According to rev-vdW-DF2, Ni(cyclo[CCHCHCHCH])(NO) adsorbed on Si-terminated NiSi2(111) has a shortest Ni–Si bond length between adsorbate and surface of 2.31 Å, a shortest bond from adsorbate Ni to surface Ni of 2.49 Å, a shortest C–Si bond length between adsorbate and surface of 1.87 Å, a shortest N–Si bond length between adsorbate and surface of 1.80 Å, a shortest O–Si bond length between adsorbate and surface of 1.75 Å and a length of the longest Ni-C bond within the adsorbed species of 2.23 Å.